{"compound": "tetragonal Sr₃Sc₂Cu₂O₅Se₂", "space_group": "I4/mmm", "system": "neutral Cu vacancy, 28-atom cell, from the pure elements", "method": "DFT-r2SCAN", "defect formation energy [eV]": 0.2}
{"compound": "monoclinic GaAlNP", "space_group": "Cm", "system": "substitutional Sb on the P site (site 2 of 3), 1 in 9", "method": "r2SCANh+SOC", "calculated largest gap near E_F [eV]": 0.475, "calculated highest occupied to lowest unoccupied eigenvalue gap [eV]": 0.475}
{"compound": "monoclinic Mn₂TiSe₄", "space_group": "Cm", "system": "(010) facet, 5.2 Å film", "method": "DFT-PBEsol", "surface formation energy [J/m²]": 0.7}
{"compound": "Pb3Bi2S6", "space_group": "P-1", "method": "DFT-HSE06", "calculated largest gap near E_F [eV]": 1.102, "calculated highest occupied to lowest unoccupied eigenvalue gap [eV]": 1.102}
{"compound": "HfPt6Ag", "space_group": "P4/mmm", "system": "neutral Ag-on-Hf antisite, 32-atom cell", "method": "AM05", "density of states N(E) averaged over approximately E_F ± 0.4 eV [states/eV per atom]": 0.853}
{"compound": "monoclinic NiVO₄", "space_group": "C2/c", "system": "neutral O vacancy (3-fold site), 36-atom cell", "method": "DFT-HSE06", "calculated largest gap near E_F [eV]": 0.950, "calculated highest occupied to lowest unoccupied eigenvalue gap [eV]": 0.950, "total magnetic moment per cell [Bohr magnetons]": 8, "largest atomic spin magnetic moment [Bohr magnetons]": 1.580}
{"compound": "orthorhombic W₂ReO₉", "space_group": "Cmmm", "method": "AM05", "density of states N(E) averaged over approximately E_F ± 0.4 eV [states/eV per atom]": 0.152}
{"compound": "rhombohedral PtNi₃", "space_group": "R-3m", "method": "MACE-MPA-0 (machine-learned potential)", "mean atomic volume [Å³ per atom]": 12}
{"compound": "trigonal HfZrNbS₆", "space_group": "P312", "system": "2D sheet, 4 layers", "method": "optB86b-vdW", "calculated energy gap [eV]": 0.0}
{"compound": "rhombohedral Be₂Zn₃Se₅", "space_group": "R3m", "system": "(11-20) facet, 7.7 Å film", "method": "DFT-HSE06", "EA [eV]": 3.1}
{"compound": "hexagonal ScInAl", "space_group": "P-6m2", "method": "PET-OMat-S (machine-learned potential)", "mean atomic volume [Å³ per atom]": 21}
{"compound": "monoclinic TiNiCu₂", "space_group": "P2₁/m", "system": "(010) facet, 3.8 Å film", "method": "DFT-HSE06", "remark": "doubtful: it includes the strain energy of another functional's geometry", "surface formation energy [J/m²]": 1.8}